{"formula": "α-SeSn", "case": "-1.6% uniaxial strain along [100]", "lab value": "unstrained SeSn (orthorhombic, Pnma): smallest direct gap 1.2 eV (300 K)", "xc": "PBEsol0", "computed direct gap E_g,dir [eV]": 1.878}
{"formula": "rhombohedral AlGa2In2P5", "sg": "R3m, #160", "xc": "evGW0@r2SCAN", "computed direct gap E_g,dir [eV]": 1.949}
{"formula": "tetragonal In7PSb6", "sg": "I-4m2, #119", "xc": "M06-2X", "computed direct gap E_g,dir [eV]": 2.392}
{"formula": "rhombohedral Al2MgO6Sn", "sg": "R3, #146", "case": "+1.5% biaxial strain in the (0001) plane", "xc": "HSE06", "computed direct gap E_g,dir [eV]": 4.988}